Simulation summary

a free-standing (111) film of 6 cation layers cut from polar orthorhombic (Pca21) HfO2, polar axis c, 1×2 cell, with 2 × (OH⁻ added on the positive face and H⁺ added on the negative face), doped with 2 Al for Hf and 1 O vacancy per 90 Å² cell, dopants in the outermost cation layer at the polarization's negative face | r²SCAN+rVV10 (remark: this method missed its lab check; includes a lasting rearrangement of the host) | solute segregation energy E_segr from the film's mid-thickness (negative for favourable segregation): -1.167 eV per Al